Simulation summary

Calculations on substitutional germanium on the antimony site (site 6 of 6) in InAl5Sb6 [Pm] (sublattice concentration 1/12) with r2SCAN yield a calculated largest E_g near the Fermi energy of 1.255 eV and a calculated energy gap between occupied and unoccupied states of 0.000 eV.
Calculations on a sheet of HfTaV2S8 [P2/m] (1-layer) with HSE06+D3(BJ) yield a net magnetic moment μ of 0.25 μB/atom.
With BEEF-vdW, we obtain for WP2 [Cmc21] an average DOS within approximately ±0.4 eV of the Fermi level of 0.189 states/eV per atom.
With HSE06, we obtain for a neutral Ni vacancy in LuNi4Cd [F-43m] (24-atom cell) an average DOS within approximately ±0.4 eV of the Fermi level of 0.494 states/eV per atom.
With HSE06, we obtain for substitutional vanadium on the titanium site in Zr2Ti3Ir [R-3m] (sublattice concentration 1/12) a substitution energy of 0.13 eV.
Calculations on the (11-20) face of CoPdGe2Si2 [R3m] (7.9 Å thin film) with HSE06 yield a work function φ of 4.94 eV.
With r2SCAN, we obtain for substitutional tin on the indium site (10-fold site) in BaIr2In9 [P6/mmm] (sublattice concentration 1/18) a substitution energy of 0.39 eV.
With BEEF-vdW, we obtain for substitutional tellurium on the chlorine site (site 1 of 2) in Zr6NiCl15 [Im-3m] (sublattice concentration 1/30) an average DOS within approximately ±0.4 eV of the Fermi level of 0.319 states/eV per atom.